DFT results

When tetragonal AgIn2Sn2 [I4mm, no. 107] is calculated with DFT (PBEsol), the lattice constant a is 3.249 Å, the lattice constant c is 22.61 Å, the density is 8.001 g/cm³, the mean distance to the nearest neighbour is 3.100 Å, the shortest distance from Sn to its first shell of neighbours is 3.021 Å and the longest distance from Sn to its first shell of neighbours is 3.398 Å.
When hexagonal Sc2GaAlO6 [P-6m2, no. 187] is calculated with DFT (PBEsol), the lattice constant a is 3.251 Å, the lattice constant c is 11.59 Å, the density is 4.426 g/cm³ and the mean distance to the nearest neighbour is 1.935 Å.
We ran DFT (PBE) on orthorhombic In2GaAlAs4 [Pmm2, no. 25] (+1% isotropic strain within the (100) plane) and found that its lattice constant a is 4.185 Å, its lattice constant b is 4.257 Å, its lattice constant c is 12.07 Å, its density is 4.835 g/cm³, its mean distance to the nearest neighbour is 2.573 Å and its shortest distance from In to its first shell of neighbours is 2.657 Å.
When tetragonal LaYAl2O6 [I-42m, no. 121] (pressurized to 3 GPa) is calculated with DFT (PBEsol), the lattice constant a is 5.230 Å, the lattice constant c is 7.510 Å, the density is 6.107 g/cm³, the mean distance to the nearest neighbour is 1.984 Å, the shortest distance from Al to its first shell of neighbours is 1.877 Å and the longest distance from Al to its first shell of neighbours is 1.888 Å.
When an ultrathin sheet of W2MoS6 (uniaxial ε = +1.2% along the shortest lattice translation) is calculated with DFT (PBEsol), the lattice constant a is 3.182 Å, the lattice constant b is 16.30 Å, the mean distance to the nearest neighbour is 2.393 Å, the height between the outermost atoms is 3.123 Å, the shortest distance from W to its first shell of neighbours is 2.387 Å and the longest distance from W to its first shell of neighbours is 2.406 Å.
When orthorhombic Fe3CoB2 [Fmm2, no. 42] is calculated with DFT (LDA), the lattice constant a is 4.088 Å, the lattice constant b is 6.920 Å, the lattice constant c is 7.001 Å, the density is 8.320 g/cm³, the mean distance to the nearest neighbour is 2.084 Å and the shortest distance from B to its first shell of neighbours is 2.044 Å.
We ran DFT (PBEsol) on orthorhombic Ce2HfO6 [Immm, no. 71] (uniaxial strain ε = +2% along [100]) and found that its lattice constant a is 3.819 Å, its lattice constant b is 5.264 Å, its lattice constant c is 11.02 Å, its density is 8.314 g/cm³, its mean distance to the nearest neighbour is 2.220 Å and its shortest distance from O to its first shell of neighbours is 2.170 Å.
We ran PBE+D3(BJ) on NbWS4 [Cm] (+2.4% uniaxial strain along [001]) and found that its lattice constant a is 11.90 Å, its lattice constant b is 3.215 Å, its lattice constant c is 5.746 Å, its density is 6.205 g/cm³, its mean distance to the nearest neighbour is 2.424 Å and its shortest distance from W to its first shell of neighbours is 2.415 Å.